Calculated properties

1. low-density a-InGaZnO₄ (ρ = 5.24 g/cm³), metal with a share of the trapped electrons at an O vacancy (charge 0): LAK on r2SCAN geometries (remark: such values missed their lab check; a learned potential made the glass; some sites aren't minima in HSE06; some sites include a lasting rearrangement of the glass) mean abs(C_Q) of ⁷¹Ga for 26 sites with Ga as that atom 21.2 MHz, ⁷¹Ga nuclear quadrupole coupling constant C_Q (smallest absolute value, 26 sites with Ga in that position) 9.8 MHz, highest gallium-71 quadrupolar coupling magnitude C_Q across 26 sites where the atom is gallium 37.8 MHz, 1σ dispersion of the absolute quadrupole coupling constant C_Q of gallium-71 over 26 sites occupied by gallium 7.4 MHz
2. m-HfO₂, F incorporated on the O sublattice adjacent to In incorporated on the Hf sublattice (F_O–In_Hf), charge -2, on the O site with 3 Hf at 2.04 to 2.14 Å, atom: Hf with 6 O at 2.00 to 2.33 Å and 1 F at 2.33 Å, 2.2 Å from the defect: PBEsol ΔSCF on r2SCAN geometries (remark: such values missed their lab check, which had only other elements; the frozen core may make Hf's shifts 10 to 20% too large) Hf 4f core-level binding energy shift from the defect-free crystal -0.49 eV
3. an extra Re atom in amorphous Ti42Si8N50, relaxed from the largest voids, mean over sites: r2SCAN (remark: a learned potential made the glass) Bader charge of Re at the saddle point of the lowest-barrier hop 0.27 e, atomic volume of Re from Bader analysis, saddle point of the easiest hop 18.7 Å³, m_Re at the transition state (TS) of the lowest-barrier hop 0 Bohr magnetons, minimum Re–neighbour separation at the saddle point of the most facile hop 2.00 Å
4. Mo3Si (Pm-3n), interstitial Ir: optB86b-vdW on r2SCAN geometries (remark: not checked against measurements) Ir defect formation energy (reference: elemental bulk Ir) 5.51 eV
5. ordered Hf₀.₅Zr₀.₅O₂ (Pc), Al incorporated on the Hf sublattice adjacent to H at an interstitial site (Al_Hf–Hᵢ), polar orthorhombic phase, Hf and Zr in alternate (001) planes, charge -1, spin 1/2, about C1 symmetry, nucleus: Hf with 7 O at 2.06 to 2.34 Å, 3.28 Å from the atom with the most spin: PBEsol on HSE06 geometries (remark: this charge is never the stable one) Voronoi atomic spin population ρ 0.080 electrons
6. rhombohedral LaAlO3 (R-3c), Bi on La's site: r2SCAN Bader charge of the Bi atom in charge state 0 1.97 e, Bader charge of the Bi atom in charge state -1 1.42 e
7. rearranged form of fluorinated α-Al2O3(1-102), with terminal F and bridging F, after adsorbing 4.9 HF per nm², surface area of 1.22 nm² per cell: r2SCAN+rVV10 (remark: a rebuilt layer, which a real surface needn't reach; from a provisional projection) bond-averaged ICOHP before surface treatment for the retained back bonds to aluminum of a raised surface oxygen atom binding 2 added H -5.44 eV, post-modification average ICOHP of the intact back-bonds to Al from a raised surface O coordinated to 2 added H -4.98 eV
8. elementary step Si₂H₆* → SiH₃SiH₂* + H* on the Cl-precovered (6.3 per nm²) Si-terminated PtSi(011) surface, axes b < a < c, in-plane cell area 1.58 nm²: harmonic transition-state theory on r2SCAN+rVV10//rev-vdW-DF2 (remark: the same calculation in rev-vdW-DF2 missed its lab check on clean surfaces' barriers) log₁₀ of the forward rate constant k_f (s⁻¹) at 200 °C 5.6, log₁₀ of the forward rate constant k_f (s⁻¹) at 300 °C 6.5, log₁₀ of the forward rate constant k_f (s⁻¹) at 400 °C 7.2, log10 of the probability of reaction per impinging gas molecule at 300 °C, provided the layer does not block it -6.7
9. α-cristobalite SiO2(101) with 4.9 single silanols per nm², band of the Si-O stretch of OH bonded to Si (mixed with the motion of the slab's own bonds; one mode per cell) at the reacting site before the step O-HfCl3* + H2S → O-HfCl2(SH)* + HCl (earlier: HfCl4 binds at O-H and loses Cl as HCl), 1.6 nm² cell: rev-vdW-DF2 average bond length for the stretching mode 1.633 Å
10. Si₀.₅Ge₀.₅(100) surface with OH on the dimer Si and H on the dimer Ge, in a zigzag pattern along each row, band of the Ge-H stretch of GeH bonded to three Si (one mode per cell) at the reacting site before the step O-H* + SiMe3(NMe2) → O-SiMe3* + HNMe2, in-plane cell area of 1.2 nm²: rev-vdW-DF2 (remark: one random arrangement of the alloy) average bond length for the stretching mode 1.558 Å
11. hydroxylated monoclinic ZrO2(001), with 7.5 bridging OH per nm², C atom (in C12H29N3Ta; bonded to 2 H, N and C; one of 4 alike) of the adsorbed product of the step O-H* + Ta(NtBu)(NEt2)3 → O-Ta(NtBu)(NEt2)2* + HNEt2, coverage 0.93 per nm²: PBEsol ΔSCF on r2SCAN+rVV10 geometries (remark: not checked against measurements; the product may have lower forms) core-level C 1s binding-energy shift (relative to C bonded to 2 H, N and C in gaseous Ta(NtBu)(NEt2)3, a mean over 6 such atoms) -0.63 eV
12. reaction Sc(Me-amd)Cp2* → Sc(Me-amd)(Cp)* + (Cp)* on Al/Sc-terminated Al3Sc(111) precovered with 3.4 C2H5 per nm², 2.03 nm² cell, Me-amd: N,N'-dimethylacetamidinate: rev-vdW-DF2 breaking Sc-C bond distance at the TS 3.01 Å, ν_imag of the transition state (magnitude, slab frozen) 13 1/cm, transition-state net Bader charge of the adsorbate -0.15 e, ZPE(TS) − ZPE(reactant state) 0.00 eV
13. bare (101̄0) β-Si₃N₄, C atom (bonded to 3 H and Si; C-Si 1.87 Å) of intact adsorbed SiMe3(NMe2), 0.76 nm⁻² coverage: PBEsol ΔSCF on r2SCAN+rVV10 geometries (remark: not checked against measurements; a bond of the surface opens) C 1s core-electron binding energy (CEBE) relative to that of C with 3 H and one Si as bonded neighbours in the free Me3SiNMe2 molecule 1.10 eV
14. Ti(CH3CH(CH3)O)2 adsorbed on Si/Ti-terminated C54-TiSi2(131) (axes a < b < c): rev-vdW-DF2 (remark: this method missed its lab check) formation energy taking Ti(s), CH₄(g), H₂O(g) and H₂(g) as the reference states -0.99 eV
15. gas-phase oxidative addition Ru(Me-amd)2(CO) + HI → RuH(Me-amd)2I(CO), Me-amd: N,N'-dimethylacetamidinate: ωB97M-V//ωB97X-D3(BJ) (remark: this method missed its lab check on activation energies) enthalpy of the singlet transition state for step 2 of 2 relative to the separated reactants at 298 K -59.0 kJ/mol
16. rutile TiO2 (P42/mnm), Os on Ti's site, net spin 0 μB at charge +4 and 1 μB at charge +3: r2SCAN (remark: an unsure charge correction; depends on the cell's size; such barriers missed their lab check, and real ones can be far lower) Marcus barrier for conduction-band electron capture by the +4 charge state 0.53 eV
17. amorphous Al₂O₃ on (2̄01) β-Ga₂O₃, O atom (bonded to 1 H at 0.99 Å and 2 Al at 1.79 to 1.83 Å; bonded to the added H; 3.7 Å into the amorphous Al2O3 from the interface) at interstitial H (charge +1; 4.5 Å into the amorphous Al2O3 from the interface) in a stack: HSE06 ΔSCF (remark: atoms' shifts narrowly missed their lab check; one small model of the interface; the glass has partly ordered; includes a wider rearrangement of the stack) O 1s BE shift vs. the same atom without the defect 1.44 eV
18. wz-GaN:Ca,Si with 16.7% Ca and 16.7% Si as percentages of all cation sites, (0001)-oriented film at +2% epitaxial strain, biaxial, one Ga₃₂Ca₈Si₈N₄₈ special quasirandom structure, uniform switching through the hexagonal layered (h-BN-type) phase: r2SCAN+rVV10 (remark: not checked against measurements) polarisation switching barrier 430.1 meV per formula unit, energy of the switched state relative to the initial state, with the dopant sites unchanged 2.1 meV per formula unit, half of the polarisation reversal 2P_s along the c-axis 119.8 μC/cm²
19. gaseous SnEt2Cl2, name: dichlorodiethyltin: CCSD(T)//ωB97X-D3(BJ) (remark: not checked against measurements) vertical IP 9.93 eV, AIE 9.21 eV, adiabatic electron affinity EA_ad 1.07 eV, first VDE of the corresponding monoanion 2.74 eV
20. diamond cubic Si (Fd-3m), interstitial Cl, charge 0, spin 1/2, about C2 symmetry, nucleus: Si with 4 Si at 2.30 to 2.38 Å, 2.37 Å from the atom with the most spin, mean of 2 alike: DD-PBE0 on HSE06 geometries (remark: the cell is far too small for this state; sensitive to the k-mesh; the isotropic part lacks core polarization) Si-29 contact hyperfine constant -17.5 MHz, ²⁹Si anisotropic hyperfine parameter b (with A∥ = a + 2b) -1.07 MHz
21. amorphous Ga-Zn oxide (Ga:Zn = 1:2), Zn atom (bonded to 4 O; 3.92 Å from the defect) at an O vacancy holding one H (charge -1; as H on metal; the missing O was bonded to 1 Ga and 3 Zn; nearest metals Zn at 1.8 Å, Zn at 1.9 Å, Ga at 2.3 Å, Zn at 2.4 Å and Zn at 3.3 Å): r2SCAN (remark: such values missed their lab check; a learned potential made the glass; metals trap two of the electrons, and in HSE06 such forms are almost never as stable as charge +1; includes a lasting rearrangement of the glass) ⁶⁷Zn quadrupole coupling C_Q (eQV_zz/h) -29.0 MHz, EFG asymmetry parameter η 0.72
22. Ga adatom on a freestanding 2H-WSe₂ monolayer: dielectric-dependent range-separated hybrid r2SCAN (remark: a charge is only barely stable) q at E_F = E_VBM + E_g/2 1 e, most positive stable charge state 1 e, lowest thermodynamically stable charge state -1 e
23. 4H-SiC (P63mc), vanadium (V, which isn't a vacancy) on Si's site next to interstitial F, 4H polytype, charge +1, spin 1/2, on the quasi-cubic site of Si, about C1 symmetry, nucleus: V with 1 F at 1.85 Å, 4 C at 1.91 to 2.14 Å and 3 Si at 2.52 to 2.57 Å, part of the defect and with the most spin: HSE06 Voronoi atomic spin population ρ 0.960 electrons, l = 0 projected spin population in the atom's PAW sphere 0.007 electrons, p-projected spin magnetization within the atom's PAW sphere 0.001 electrons, d-orbital spin population in the atom's PAW sphere 0.948 electrons
24. ionization equilibrium [Sc(C₂H₆O₇P₂)(H₂O)₅]⁺ ⇌ H⁺ + [Sc(C₂H₅O₇P₂)(H₂O)₄] + H₂O in aqueous media, ligand, in any protonation state: 1-hydroxyethane-1,1-diphosphonate: r2SCAN-D4/SMD//B3LYP-D4 with no outer waters and a literature proton hydration energy (remark: the same calculation in ωB97M-V/SMD missed its lab check; the method's mean absolute error on like measurements is 4.0 log units) acid dissociation exponent at 25 °C 0.7
25. SiO₂ on strained Si₀.₇₅Ge₀.₂₅(110) lattice-matched in plane to Si, Si dangling bond (backed by two Si and one Ge) with added F (charge 0; 0.3 Å into the Si0.75Ge0.25 from the interface; nearest its centre are F at 0.8 Å, Si at 0.8 Å and Si at 2.6 Å) in a stack: PBEsol on HSE06 geometries (remark: atoms' shifts narrowly missed their lab check; one small model of the interface) initial-state shift in the 2p binding energy of one silicon atom caused by the defect centered 0.8 Å away 0.83 eV, initial-state shift in the 2p binding energy of one silicon atom caused by the defect centered 2.6 Å away -0.01 eV, initial-state shift in the 2p binding energy of one germanium atom caused by the defect centered 2.7 Å away 0.00 eV, initial-state shift in the 2p binding energy of one silicon atom caused by the defect centered 2.7 Å away -0.01 eV, mean initial-state O 1s core-level shift (CLS) in binding energy due to the defect for 2 atoms at 3.0 Å from its centre -0.08 eV, initial-state shift in the 1s binding energy of one oxygen atom caused by the defect centered 3.2 Å away 0.02 eV
26. orthorhombic antipolar ZrO₂ (space group No. 61, Pbca) containing germanium on 3.12% and cerium on 3.12% of its cation sites, stress-free, Zr₃₀GeCeO₆₄ SQS supercell, one configuration: r2SCAN (remark: not checked against measurements) relative energy with respect to the ferroelectric Pca2_1 phase 10.3 meV per formula unit
27. HfO2/SiO2 on Si(110), Si atom (bonded to 4 O at 1.62 to 1.63 Å; 4.4 Å from the defect's centre; 1.1 Å into the amorphous SiO2 from the Si/SiO2 interface at the channel's lower face) at interstitial H (charge -1; 0.6 Å into the amorphous SiO2 from the SiO2/HfO2 interface nearest the channel's lower face) in a stack: HSE06 ΔSCF (remark: atoms' shifts narrowly missed their lab check; one small model of the interface; the frozen core made Si's shifts 12% too large in test molecules) Si 2p BE shift vs. the same atom without the defect -0.17 eV
28. aqueous conversion of Si(OH)₂(CH₃)(OSiH₃) and H₃PO₄ into CH₄ and Si(OH)₂(OSiH₃)(OP(O)(OH)₂), un-ionized molecules at 1 M in pure water, without explicit solvation: LC-ωPBE-D3(BJ)/SMD//B3LYP-D4 (remark: checked against only a few measurements) free-energy change ΔG from reactants to products at 25 °C -90.6 kJ/mol
29. CH₂ on the (0001) surface of ruthenium precovered with 2.9 PF₃ species per nm², in-plane cell area 1.02 nm²: rev-vdW-DF2 minimum bond length from adsorbed-species carbon to surface ruthenium 2.06 Å, minimum bond length from adsorbed-species hydrogen to surface ruthenium 1.82 Å, longest C-H bond length in the adsorbate 1.21 Å
30. ordered InAs₀.₂₅P₀.₇₅ (P4̄3m), Ni at an interstitial site (Niᵢ), ordered phase of the alloy: DD-RSH-CAM (remark: a lower state may be missing; a further charge may be stable; this method missed its lab check) highest stable charge state 2 e, lowest stable defect charge state 0.00 e
31. amorphous InZnO_x (In/Zn = 5/1), In atom (bonded to 5 O; to 6 O without the defect; 2.35 Å from the defect) at an O vacancy holding one H (charge +1; as H on metal; the missing O was bonded to 3 In; nearest metals In at 2.0 Å, In at 2.3 Å, In at 2.3 Å, Zn at 3.0 Å and In at 3.4 Å): LAK on r2SCAN geometries (remark: such values missed their lab check, which had only other elements; a learned potential made the glass) C_Q(¹¹⁵In) -301 MHz
32. YCl₃⁺ + THF + 2 e⁻ channel of gas-phase electron-impact ionization of YCl₃(thf), thf: tetrahydrofuran: ωB97M-V//ωB97X-D3(BJ) (remark: not checked against measurements) reaction threshold energy from thermochemistry at 0 K 12.20 eV